| compound | symmetry | system | theory | remark | result |
|---|---|---|---|---|---|
| SiO$_2$(101) (α-cristobalite, single SiOH: 4.9 nm⁻²) | - | C atom (in a molecule with no bond to the surface; bonded to H and 2 N; C-N 1.32 to 1.36 Å) of intact adsorbed 1,2,4-triazole, coverage 0.61 per nm² | PBEsol ΔSCF on r2SCAN+rVV10 geometries | its lab check passed, but had no case like this | BE(C 1s) relative to E$_{vac}$ of the surface prior to adsorption (single-line experimental calibration) 292.52 eV |
| the gas-phase dissociative ionization e⁻ + TaF5(thf) → TaF4(thf)⁺ + F + 2 e⁻ | - | thf: tetrahydrofuran | r2SCAN-D4//ωB97X-D3(BJ) | not checked against measurements | thermodynamic threshold (T = 0 K) 12.31 eV |
| elemental iron | Im$\bar{3}$m | in shear on (001) along [100], other stresses relaxed | PBEsol | - | energy increase ΔE relative to the unsheared crystal at 1.4% shear strain 0.9 meV per atom; energy increase ΔE relative to the unsheared crystal at 3.5% shear strain 5.5 meV per atom; energy increase ΔE relative to the unsheared crystal at 7% shear strain 21.8 meV per atom; energy increase ΔE relative to the unsheared crystal at 10.5% shear strain 48.4 meV per atom; energy increase ΔE relative to the unsheared crystal at 14% shear strain 84.9 meV per atom; energy increase ΔE relative to the unsheared crystal at 17.5% shear strain 130.8 meV per atom |
| Ge–O bond cleavage in Ge(OH)$_3$-OSi(OH)$_3$ (a cluster model of SiGe oxide) by HF and H$_3$O⁺ in aqueous solution | - | 3 further explicit waters, etchant at 1 mol/L, its parts already together, an alternative to the lowest path found, associative path | r2SCAN-D4/SMD//B3LYP-D4 | this method missed its lab check | activation free energy at 25 °C (largest rise from the reactants or any earlier minimum) 27.8 kJ mol⁻¹ |
| interstitial chlorine in amorphous indium gallium zinc oxide (In:Ga:Zn = 1:2:1) | - | at a site where it rests at charge -1 as a chloride ion, with Cl bonded to Zn at 2.27 Å, Zn at 2.67 Å, Fermi level at the conduction band minimum, against ½Cl2 | r2SCAN | a learned potential made the glass; not checked against measurements; one site in one model | E$_{form}$, charge state -1 -0.69 eV |
| bixbyite In2O3 | Ia-3 | Cr on In's site, charge 0, spin 3/2, on the In site with 6 O at a mean 2.18 Å, about S6 symmetry, nucleus: In with 6 O at 2.13 to 2.23 Å, 3.31 Å from the atom with the most spin, mean of 6 alike | r2SCAN on HSE06 geometries | - | e²Qq/h of ¹¹⁵In 117 MHz; ∫(ρ↑ − ρ↓) dV over the atom's Voronoi cell 0.006 electrons |
| amorphous oxide with a metal composition of In:Ga:Zn = 5:1:3 | - | O atom (bonded to 1 Ga and 2 Zn at 1.85 to 1.95 Å), defect-free, quenched sample 1 | LAK on r2SCAN geometries | such values missed their lab check; a learned potential made the glass | C_Q (e²qQ/h) of ¹⁷O 3.78 MHz |
| vanadium metal | Im$\bar{3}$m | - | PBEsol + Boltzmann transport with electron-phonon scattering | the mean free path is too short for Boltzmann transport to be reliable | resistivity due to electron-phonon scattering at 295 K 23.0 μΩ-cm; carrier mean free path of the electrons at 295 K, as the ρλ product over the electron-phonon resistivity 1.46 nm |
| second transition state in the aqueous cleavage of the Si-O bond of SiF3-OAs(OH)2 (a cluster model of arsenic-doped oxide) by acid hydrolysis with H3O⁺ | - | 3 further explicit waters, etchant at 1 mol/L, associative path; at this point: H transfer | B3LYP-D4/C-PCM | - | length of the Si–O bond to the leaving group 1.646 Å; imag. freq. (abs. value) 352 1/cm |
| 4H-carborundum | P6$_3$mc | $\mathrm{Ti_{i}}$ center, net spin 3 μB at charge +1 and 2 μB at charge 0 | HSE06 | the spin is unsure | (+1/0) thermodynamic transition level above the valence band edge 2.80 eV; (+1/0) thermodynamic transition level below the conduction band edge 0.34 eV |
| amorphous ternary oxide containing indium and zinc in a mole ratio of 1 to 3 | - | O atom (neighbours Zn at 1.95 Å (which has 4 O), Zn at 2.00 Å (4 O), Zn at 2.02 Å (4 O), Zn at 2.12 Å (3 O); 3.7 Å from the defect) at an O vacancy (charge 0; the missing O was bonded to 2 In and 2 Zn; nearest metals In at 1.4 Å, Zn at 2.1 Å, In at 2.7 Å, Zn at 3.2 Å and Zn at 3.3 Å), 1 eV broadening, energy scale calibrated to ZnO's measured peak | r2SCAN with a full core hole | not checked against measurements; a learned potential made the glass; includes a lasting rearrangement of the glass | σ$_{peak}$ (O K-edge absorption, 1st of 2 peaks) 1.02 Mb; cross section at the 2nd of 2 maxima in the O K-edge NEXAFS 0.36 Mb |
| rock-salt ZrN | Fm-3m | S migration by the vacancy mechanism, path: the lowest for long-range travel, on N's site, paired with a vacancy of N | RPBE | a rival form or path lies close; not checked against measurements | lowest eigenvalue of the saddle-point elastic dipole tensor relative to the orientation-averaged ground state (positive for lattice expansion) -13.3 eV; middle principal value of the elastic dipole difference between the transition state and the orientational average of the ground state, positive for expansion 4.1 eV; largest principal value of the saddle-point elastic dipole tensor relative to the orientationally averaged ground-state dipole tensor (positive for lattice expansion) 29.1 eV |